DFT results

bare ZrN(100) surface, ordered monolayer of the amine C12H27N (R-NH2 → RNH2*, R = dodecyl), surface density 3.82 molecules per nm², 2 in each cell | rev-vdW-DF2 (remark: this kind of calculation missed its lab check; such changes were mostly too negative; its size may be too small, as electrons can leak through the layer) | change in work function on coating: -1.13 eV
amorphous form of Ga2O3, O atom (bonded to 4 Ga; 2.93 Å from the defect) at interstitial H (charge -1; as a hydroxyl; nearest metals Ga at 2.4 Å, Ga at 2.6 Å, Ga at 2.8 Å, Ga at 2.8 Å and Ga at 2.9 Å) | r²SCAN (remark: not checked against measurements; a learned potential made the glass; metals trap two of the electrons; without the cell's charged background, about 0.2 eV higher per unit of positive charge; with the core hole its sign may differ) | initial-state O 1s binding-energy shift (relative to its element's mean in the defect-free film): 0.23 eV | initial-state O 1s binding-energy shift (relative to the same atom without the defect): 0.20 eV
fluorite CaF2, La-for-Ca substitution next to a La-for-Ca substitution, lowest-energy structure taken separately for each charge | HSE06 (remark: the pair may not be bound; not checked against measurements) | lowest principal value of the elastic dipole (positive if it expands the crystal) (charge +2, Fermi level at the valence band top): 12.0 eV | middle principal value of the elastic dipole (positive if it expands the crystal) (charge +2, Fermi level at the valence band top): 12.2 eV | highest principal value of the elastic dipole (positive if it expands the crystal) (charge +2, Fermi level at the valence band top): 12.4 eV
bare WC(0001), ending in W, ordered monolayer of the amine C10H6F17N (R-NH2 → RNH2*, R = 1H,1H,2H,2H-perfluorodecyl) | r2SCAN+rVV10 on rev-vdW-DF2 geometries (remark: this kind of calculation missed its lab check) | packing density with the lowest energy per molecule (out of 2.28, 2.73 and 3.42): 3.42 molecules/nm²
reaction SiClCH3* → CH3* + SiCl* on Si/Ti-terminated C54-TiSi2(131) (axes a < b < c) | optB88-vdW//rev-vdW-DF2 (remark: not checked against measurements) | reaction energy (each species adsorbed separately): 0.17 eV
alpha-Al2O3 (R-3c, no. 167), Al vacancy next to a Zn-for-Al substitution, lowest-energy structure taken separately for each charge | r²SCAN (remark: the supercell may bias an open shell's anisotropy; not checked against measurements) | slope of the formation energy with tensile biaxial strain in the (001) plane (charge -2, Fermi level at the valence band top): -361 meV/% | slope of the formation energy with tensile strain under uniaxial stress along [100] (charge -2, Fermi level at the valence band top, minimum over orientations): -141 meV/% | slope of the formation energy with tensile strain under uniaxial stress along [100] (charge -2, Fermi level at the valence band top, maximum over orientations): -116 meV/%
the gas-phase protolysis Cu(hfac)(vtms) + N2H4 → Cu(NH2NH)(vtms) + Hhfac, Hhfac: hexafluoroacetylacetone (enol), hfac: hexafluoroacetylacetonate, vtms: vinyltrimethylsilane, SiC5H12 | ωB97X-D3(BJ) | reaction entropy at 298 K and 1 bar: 26.6 J/(mol K) | zero-point contribution to the reaction enthalpy: -1.0 kJ/mol
β-Si3N4(0001), bare and reconstructed, one impact of a neutral 25 eV N atom, impacting along the normal, with in-plane distances of 1.78 Å from N (0.8 Å below the surface top) and 0.46 Å from Si (1.9 Å below the surface top), at 0 K | PBEsol on r2SCAN geometries (remark: not checked against measurements; one trajectory, not a mean) | lasting energy change (of the relaxed slab holding the N and whatever left it, at rest, over the untouched slab and the free projectile): -2.02 eV
TiO2-terminated (001) surface of tetragonal SrTiO3, bare before adsorbing 5.0 HBr per nm², 1.21 nm² supercell | r2SCAN+rVV10 (remark: a rebuilt layer, which a real surface needn't reach) | mean Bader charge before the modification (surface Ti bonded to 1 Br of the added atoms): 2.29 e | mean Bader charge after the modification (surface Ti bonded to 1 Br of the added atoms): 2.26 e | mean length of the intact back bonds to O before the modification (surface Ti bonded to 1 Br of the added atoms): 1.923 Å | mean length of the intact back bonds to O after the modification (surface Ti bonded to 1 Br of the added atoms): 1.953 Å
Pd at the Σ5 (001) twist grain boundary in fcc Cu, 0.64 nm² per solute atom | r²SCAN (remark: not checked against measurements) | free-surface segregation energy from a substitutional site in bulk Cu (negative if bound) (solute at its most stable site on either fracture surface): -0.12 eV
3C-SiC, Mo-for-Si substitution, 3C polytype, charge 0, spin 1, about Td symmetry, nucleus: C with 4 Si at 1.89 Å, 3.62 Å from the atom with the most spin, mean of 12 alike | PBEsol on HSE06 geometries | isotropic ¹³C hyperfine coupling a: 0.05 MHz | axial ¹³C hyperfine coupling b (A∥ = a + 2b): 0.36 MHz | net spin on the atom (in its Voronoi cell): 0.002 electrons
fluorine-on-oxygen substitutional defect in amorphous indium-gallium-zinc oxide (In:Ga:Zn molar ratio of 1:1:4), O site, originally CN = 4 with r(Ga–O) = 1.84, 1.88 Å and r(Zn–O) = 2.02, 2.25 Å | HSE06 (remark: a learned potential made the glass; not checked against measurements; one site in one model; includes a lasting rearrangement of the glass) | Fermi level, counted upwards from the conduction band minimum, at which the ion takes two electrons and parts into a neutral O vacancy and a distant ion (charge +1): 0.63 eV
TiN (Fm-3m, no. 225), (100) cleavage through a layer of substitutional Mn on Ti sites, areal density of Mn 2.79 per nm² (1 every 4 planar primitive cells), neutral cell, cut across a 2.12 Å interlayer gap, mixed Ti/N termination on each face | r2SCAN+rVV10 on r2SCAN geometries (remark: not checked against measurements) | change in the rigid work of separation per Mn atom (from the pure crystal's): -0.62 eV | peak traction (in rigid separation, estimated at r2SCAN's peak opening): 31.1 GPa | relative change in the peak traction (from the pure crystal's, estimated at r2SCAN's peak opening): -8.4 %
methyl-terminated OSG (SiCOH) with Me/Si ≈ 0.33 (Si30C10O55H30 cell), reaction Si-CH3 + CH3OH → Si-OCH3 + CH4 of one molecule with one Si-CH3 bond, single site chosen for a low-energy transition state: bond length 1.84 Å, Si under attack with 3 O and 1 C neighbors, departing C with 3 H and 1 Si neighbors and angles to the bond of 110°, 111° and 112° | PBE0-D3(BJ) on r2SCAN+rVV10 geometries (remark: not checked against measurements; the glass is a bond-switching model) | energy of the molecule beside the bond before it reacts (relative to the free gas and the empty glass): -0.50 eV
MgO(111) covered with bridging OH at 13.1 per square nanometre, band of the antisymmetric N-C stretch of CH3 bonded to N (3 modes per cell) at the reacting site after the step O-H* + Hf(NMe2)4 → O-Hf(NMe2)3* + HNMe2, 0.9 nm² surface cell | r2SCAN+rVV10 (remark: the product may have lower forms) | mean length of the stretching bonds: 1.446 Å | Cartesian force constant between the bond's two atoms (along the bond): 20.1 eV/Å²
amorphous mixed oxide of indium, gallium and zinc in the atomic proportions 1:4:1, O atom (bonded to 2 In, 1 Ga and 1 Zn; 2.81 Å from the defect) at an O vacancy holding one H (charge +1; as H on metal; the missing O was bonded to 2 Ga and 1 Zn; nearest metals Ga at 1.9 Å, Ga at 1.9 Å, Zn at 2.3 Å, Zn at 3.6 Å and Zn at 3.7 Å) | HSE06 on r2SCAN geometries (remark: such values missed their lab check; a learned potential made the glass) | quadrupole coupling C_Q of ¹⁷O: 2.82 MHz
the reaction HfCpCl3* + Si* → HfCpCl2* + SiCl* on Si-terminated HfSi(210) (axes b < c < a) | harmonic transition-state theory on optB88-vdW//rev-vdW-DF2 (remark: the same calculation in rev-vdW-DF2 missed its lab check on barriers; no saddle, and the path may rise further) | log10 of the forward rate constant in s⁻¹ (200 °C, per site at unit coverages): 4.6 | log10 of the forward rate constant in s⁻¹ (300 °C, per site at unit coverages): 6.0 | log10 of the forward rate constant in s⁻¹ (400 °C, per site at unit coverages): 7.1 | log10 of the backward rate constant in s⁻¹ (300 °C, per site at unit coverages): 6.5
2H-AlN, Hf-for-Al substitution next to a B-for-Al substitution, charge +1, C1 symmetry, local vibrational mode: the 2nd highest of 2, mostly of atoms other than the defect's B, in a phonon gap | PBEsol at r2SCAN's lattice (remark: its lab check passed, but had no case like this) | harmonic wavenumber: 583 cm-1
the gas-phase dissociative ionization e⁻ + YCl2(NMe2) → YCl2⁺ + NMe2 + 2 e⁻ | ωB97M-V//ωB97X-D3(BJ) (remark: not checked against measurements) | thermochemical threshold energy at 0 K: 10.37 eV
cyclo[C(CH3)(NCH3)N(CH3)SiH2] adsorbed on Ni/Si-terminated NiSi(010) (axes b < a < c) | rev-vdW-DF2 (remark: a bond is so stretched that an adsorbate may be little more than its pieces; some starts fell apart, so it may be short-lived) | net Bader charge on the adsorbate: -0.88 e | work function change on adsorption (one adsorbate per 1.16 nm²): -1.02 eV | highest harmonic wavenumber of the adsorbate: 3019 cm-1
one In adatom on H/Ge(100)-(2×1) with H–Ge–Ge–H dimers | r2SCAN+rVV10 (remark: this method missed its lab check on barriers; may depend on the cell and k-mesh) | hopping diffusion barrier in the easiest direction: 0.194 eV | hopping diffusion barrier in the second easiest direction: 0.333 eV
the third transition state in the aqueous cleavage of the Si-B bond of SiF3-BH3⁻ (a cluster model of boron-doped silicon) by OH⁻, 3 further explicit waters, etchant at 1 mol/L, associative path; at this point: H transfer | B3LYP-D4/C-PCM (remark: continuum solvation is poor at so high a charge) | Si-B distance (bond to the leaving group): 2.231 Å | magnitude of the imaginary frequency: 529 cm-1
amorphous In-Ga-O with In:Ga = 1:2, O atom (bonded to 2 In and 1 Ga; to 3 In and 1 Ga without the defect; 3.73 Å from the defect) at interstitial H (charge -1; as a hydroxyl; nearest metals Ga at 2.3 Å, In at 2.5 Å, In at 2.5 Å, In at 2.8 Å and Ga at 3.1 Å) | r²SCAN (remark: not checked against measurements; a learned potential made the glass; metals trap two of the electrons, and in HSE06 such forms are almost never as stable as charge +1; includes a lasting rearrangement of the glass; without the cell's charged background, about 0.2 eV higher per unit of positive charge; with the core hole its sign may differ) | initial-state O 1s binding-energy shift (relative to its element's mean in the defect-free film): -0.19 eV | initial-state O 1s binding-energy shift (relative to the same atom without the defect): 0.13 eV
Ru at the Ir(111)/TiN(001) coincidence interface, on the highest-compression Ir site, 1 solute per 1.02 nm², 16:11 surface-cell ratio, 4.3° in-plane rotation, TiN under 3.6% and 0.3% strain | r²SCAN (remark: not checked against measurements; an idealized interface, with no sites tried inside the TiN) | segregation energy from a substitutional site in bulk Ir (negative if bound): 0.01 eV